DFT results

According to DFT-PBEsol, Be2CuGaTe4 (I-42m) has a θD from elastic constants of 273.7 K.
According to DFT (r2SCAN), AuCoS2 (R-3m) has a θD from elastic constants of 322.6 K.
According to DFT (r2SCAN), Pt3Ag2Cu2 (C2/m) has a θD from elastic constants of 241.4 K.
At the DFT-PBEsol level, InGa3P2Sb2 (Cmm2) shows a θD from elastic constants of 287.0 K.
At the DFT (r2SCAN) level, CsScTe2 (P63/mmc) shows a θD from elastic constants of 193.6 K.
At the hybrid DFT (HSE06) level, B2PSb (I-42d) shows a θD from elastic constants of 680.5 K.
At the DFT-PBEsol level, BiY2FeO6 (R3) (remark: not the ground state) shows a θD from elastic constants of 375.5 K.
According to DFT (r2SCAN), K2ZnSe2 (Ibam) (constrained to the K2MnSe2 lattice) has a θD from elastic constants of 192.9 K.
At the DFT (r2SCAN) level, Al2SnTe (I-42d) (constrained to the Al2SnSe lattice) shows a θD from elastic constants of 269.4 K.
At the hybrid DFT (HSE06) level, CaGa (Pnma) shows a θD from elastic constants of 310.3 K.
According to HSEsol, NbMoC2 (P-6m2) has a θD from elastic constants of 711.3 K.
According to hybrid DFT (HSE06), YAgAl (Imm2) has a θD from elastic constants of 339.7 K.
At the DFT (r2SCAN) level, Sr2GeO2S2 (C2/m) shows a θD from elastic constants of 369.5 K.
At the DFT-PBEsol level, Ti2CoAl5 (C2/m) shows a θD from elastic constants of 527.0 K.
According to DFT-PBEsol, CdGa2S2Se2 (P1) (constrained to the MnGa2S2Se2 lattice) has a θD from elastic constants of 253.7 K.
According to DFT (r2SCAN), PbGe4O9 (C2) has a θD from elastic constants of 416.2 K.
According to DFT (r2SCAN), ZrRuIr2 (P4/mmm) has a θD from elastic constants of 391.0 K.
At the PET-MAD-S 1.6 (machine-learned potential) level, BaAg2 (Cmmm) shows a θD from elastic constants of 168.9 K.
In the lab, Co (Fm-3m) shows a Debye temperature of 410 K (cubic). According to vdW-DF-cx, Co (Fm-3m) has a θD from elastic constants of 525.6 K.
At the EAM (force field) level, AuPd4 (R-3m) shows a θD from elastic constants of 240.1 K.
According to DFT-PBEsol, CsMg4PAs2 (P4/mmm) has a θD from elastic constants of 278.8 K.
According to optPBE-vdW, yttrium orthotantalate (Cmc21) has a θD from elastic constants of 439.7 K.
At the DFT (r2SCAN) level, RbAg2TlSe2 (P-3m1) shows a θD from elastic constants of 172.2 K.
At the hybrid DFT (HSE06) level, HfMo5 (Cmmm) (constrained to the VMo5 lattice) shows a θD from elastic constants of 452.5 K.